CoPtAl2 [P4/mmm, tetragonal] (+1% (001) biaxial strain) was studied in DFT (PBE), where its density of states within about 0.2 eV of the Fermi level equals 0.332 states/eV per atom, its mean Fermi velocity equals 6.753 10⁵ m/s, its spin polarisation near the Fermi level equals 28.01 %, its largest spin moment on one atom equals 0.773 μB, its energy relative to the unstrained cell equals 1.409 meV/atom and its mean in-plane stress, positive in tension equals 1.948 GPa.
Within PBE+D3(BJ), NbSnS2Se2 [P2/m, monoclinic] (-1.6% (100) biaxial strain) is found to have a density of states within about 0.2 eV of the Fermi level of 0.447 states/eV per atom and a mean in-plane stress, positive in tension of -2.223 GPa.
Within DFT (PBE), Co2PtNiSi4 [Pm, monoclinic] ([100], [010] shear strain component = +4.5%) is found to have a density of states within about 0.2 eV of the Fermi level of 0.278 states/eV per atom, an energy relative to the unstrained cell of 9.648 meV/atom and a shear stress of 5.328 GPa.
Within DFT (PBEsol), KLiWCl6 [F-43m, cubic] is found to have a density of states within about 0.2 eV of the Fermi level of 0.970 states/eV per atom.
TaW [Amm2, orthorhombic] was studied in DFT (PBE), where its density of states within about 0.2 eV of the Fermi level equals 0.727 states/eV per atom.
MgEu [Pm-3m, cubic] (uniaxial strain ∥ [001]: -3%) was studied in DFT (PBE) (remark: doubtful), where its density of states within about 0.2 eV of the Fermi level equals 1.637 states/eV per atom and its spin polarisation near the Fermi level equals 56.36 %.
Within DFT (PBE), SiC [P63/mmc] is found to have a density of states within about 0.2 eV of the Fermi level of 0.123 states/eV per atom and an energy relative to the P63mc structure of 785.2 meV/atom.
Within DFT (PBE), CaFeO2 [P4/mmm] is found to have a density of states within about 0.2 eV of the Fermi level of 0.431 states/eV per atom, a mean Fermi velocity of 3.721 10⁵ m/s, a spin polarisation near the Fermi level of -61.06 % and a largest spin moment on one atom of 2.768 μB.
Ni2CuSn [F-43m] (at 4.5 GPa) was studied in r2SCAN+rVV10, where its density of states within about 0.2 eV of the Fermi level equals 0.509 states/eV per atom and its mean Fermi velocity equals 6.668 10⁵ m/s.
Within DFT (PBE), Ti3Sb [Pm-3n] (-3% uniaxial strain along [110]) is found to have a density of states within about 0.2 eV of the Fermi level of 1.631 states/eV per atom, an energy relative to the unstrained cell of 2.865 meV/atom and a uniaxial stress, positive in tension of -2.183 GPa.
Within DFT-LDA, 1T-niobium ditelluride [P-3m1, trigonal] ((0001) biaxial strain, ε_∥ = +3%, ε_⊥ = 0) is found to have a density of states within about 0.2 eV of the Fermi level of 0.699 states/eV per atom and a mean Fermi velocity of 4.141 10⁵ m/s.
Within DFT (PBE), L12 scandium trialuminide [Pm-3m, cubic] (under 8 GPa pressure) is found to have a density of states within about 0.2 eV of the Fermi level of 0.301 states/eV per atom, a mean Fermi velocity of 7.649 10⁵ m/s, a Drude plasma energy (mean over directions) of 5.899 eV and a resistivity times mean free path, ρλ (mean over directions) of 12.74 10⁻¹⁶ Ω m².
Ti3PtSi4 [Pm, monoclinic] (-0.75% (010) biaxial strain) was studied in DFT (PBE), where its density of states within about 0.2 eV of the Fermi level equals 0.639 states/eV per atom, its energy relative to the unstrained cell equals 1.283 meV/atom and its mean in-plane stress, positive in tension equals -1.696 GPa.
Ti2HfCN2 [P-3m1, trigonal] was studied in DFT (PBE), where its density of states within about 0.2 eV of the Fermi level equals 0.335 states/eV per atom, its Drude plasma energy (mean over directions) equals 5.624 eV, its Drude plasma energy (in the basal plane) equals 6.187 eV, its Drude plasma energy (along c) equals 4.283 eV, its resistivity times mean free path, ρλ (mean over directions) equals 10.06 10⁻¹⁶ Ω m² and its resistivity times mean free path, ρλ (in the basal plane) equals 8.472 10⁻¹⁶ Ω m².
Within r2SCAN meta-GGA, Fe4PtNi3 [P4/mmm, tetragonal] is found to have a density of states within about 0.2 eV of the Fermi level of 0.584 states/eV per atom, a spin polarisation near the Fermi level of -48.89 % and a largest spin moment on one atom of 2.925 μB.
Within rev-vdW-DF2, Ti2VS2Se4 [P3m1, trigonal] is found to have a density of states within about 0.2 eV of the Fermi level of 0.368 states/eV per atom, a spin polarisation near the Fermi level of 19.87 % and a largest spin moment on one atom of 1.015 μB.
Within DFT (PBEsol), W3Mn [R-3m] is found to have a density of states within about 0.2 eV of the Fermi level of 0.815 states/eV per atom, a mean Fermi velocity of 4.487 10⁵ m/s, a spin polarisation near the Fermi level of 37.71 % and a largest spin moment on one atom of 1.448 μB.
Within vdW-DF, Fe2CoNiB4 [Pm] (+2% biaxial strain in the (001) plane) is found to have a density of states within about 0.2 eV of the Fermi level of 0.519 states/eV per atom, a spin polarisation near the Fermi level of -62.46 % and a largest spin moment on one atom of 0.764 μB.
Within MS2, beta-titanium is found to have a density of states within about 0.2 eV of the Fermi level of 2.233 states/eV per atom and a mean Fermi velocity of 2.970 10⁵ m/s.
Within PBE+D3(BJ), ordered ReSe1.5Te0.5 [P3m1, trigonal] is found to have a density of states within about 0.2 eV of the Fermi level of 0.792 states/eV per atom, a spin polarisation near the Fermi level of 16.95 % and a largest spin moment on one atom of 0.381 μB.
Within WC, CuAlSn [I4mm, tetragonal] (keeping the CuInSn lattice) is found to have a density of states within about 0.2 eV of the Fermi level of 0.424 states/eV per atom and a mean Fermi velocity of 10.39 10⁵ m/s.
Within DFT (PBE), BaSrZr2S6 [P-6m2, hexagonal] (keeping the BaSrTi2S6 lattice) is found to have a density of states within about 0.2 eV of the Fermi level of 0.186 states/eV per atom.
fcc tantalum was studied in rSCAN, where its density of states within about 0.2 eV of the Fermi level equals 1.107 states/eV per atom and its mean Fermi velocity equals 5.852 10⁵ m/s.
Within DFT (PBE), a sheet of HfTe2 is found to have a density of states within about 0.2 eV of the Fermi level of 0.238 states/eV per atom and a mean in-plane Young's modulus of the sheet of 43.05 N/m.